amorphous HfO₂ with 6.7 OH/nm², reaction C4H11O3Si* + H2O → Si(nBu)(OH)3 + OH* at a full inhibitor layer of butyltrihydroxysilane (bound by Si(nBu)(OH)3 + OH* → SiC4H11O3* + H2O; 4.2 per nm²), 1.19 nm² supercell, gas pressure 10 Pa; transition-state theory on optB88-vdW//r2SCAN+rVV10 (remark: r2SCAN+rVV10 missed its lab check on layers' densities and losses; a higher saddle may lie on the way; a lower path may exist; one patch of a glass that a learned potential made; the loss may only thin the layer; the reference surface relaxed to a lower form); log10 of the site-normalized net reaction rate in s⁻¹ at 150 °C, with competing channels neglected: -6.0; log10 of the site-normalized net reaction rate in s⁻¹ at 250 °C, with competing channels neglected: -3.0; log10 of the site-normalized net reaction rate in s⁻¹ at 350 °C, with competing channels neglected: -1.1; log10 of the site-normalized net reaction rate in s⁻¹ at 450 °C, with competing channels neglected: -0.5
amorphous SiO₂ with 4.1 OH/nm², reaction Ru(tmm)(CO)3 → Ru(tmm)(CO)2* + CO (Ru(tmm)(CO)3 = tricarbonyl(trimethylenemethane)ruthenium) at a full inhibitor layer of 1,3-diisopropylimidazol-2-ylidene (bound by IiPr + H* → C9H17N2*; 0.7 per nm²), 1.45 nm² supercell, gas pressure 10 Pa; transition-state theory on optB88-vdW//r2SCAN+rVV10 (remark: not checked against measurements; an unconfirmed saddle; one patch of a glass that a learned potential made; the slab has a lower form; with estimated vibrations); log10 of the site-normalized net reaction rate in s⁻¹ at 150 °C, with competing channels neglected: -12.2; log10 of the site-normalized net reaction rate in s⁻¹ at 250 °C, with competing channels neglected: -10.2; log10 of the site-normalized net reaction rate in s⁻¹ at 350 °C, with competing channels neglected: -8.9